Q: What does r²SCAN give for Au6In2Ag (C2/m)?
A: The formation energy is -0.12 eV/atom.